We ran DFT (PBEsol) on GeSbF5 [C2/c] and found that its electron effective mass is 0.51 m_e.